First-principles data

## Ga2 Ge2 O7 (No. 12)
GGA-PBEsol results
mean electron mass: 0.26 electron masses

## Bi2InSbSTe5 (Pm)
PBEsol+D3(BJ) results
remark: doubtful: the gap is so narrow that the bands may be inverted
mean electron mass: 0.17 electron masses

## Br3 Ca2 Cl4 Cs4 I1 (No. 38)
GGA-PBEsol results
mean electron mass: 0.36 electron masses

## Lu2 Po6 Rb3 Sc1 (No. 12)
GGA-PBEsol results
remark: doubtful: it relaxed to a cell whose proportions differ from the given one's by over 8%
mean electron mass: 0.50 electron masses